Task: estimate the PBEsol with a finer k-mesh on r2SCAN+rVV10 geometries result for a shorted capacitor of wurtzite Al0.67Sc0.33N (0001) between Pt(111) electrodes (8 cation planes thick, ordered alloy with zigzag chains of the rarer cation, fcc Pt strained to fit the film, abrupt single-domain model, with Ta in place of the metal of the electrode's first plane at its top interface, at the bottom electrode) (remark: the same calculation in r2SCAN+rVV10 missed its lab check; an electrode reconstructed; includes any change in the interface's bonding).
Answer: Φ_n(P away from electrode) − Φ_n(P toward electrode) -0.39 eV

Task: estimate the RPBE on r2SCAN+rVV10 geometries result for a polar Pca2_1 Hf₀.₅Zr₀.₅O₂(001) slab between the (110) faces of two molybdenum electrodes shorted together (8 cation planes thick, ordered alloy, bcc Mo strained to fit the film, abrupt single-domain model, polarization counted from cubic fluorite, with V in place of all the outermost cations and 1/2 O added for each outermost cation at its top interface, at the bottom electrode) (remark: the same calculation in r2SCAN+rVV10 missed its lab check; sensitive to spin; includes any change in the interface's bonding).
Answer: Φ_n(P away from electrode) − Φ_n(P toward electrode) 0.21 eV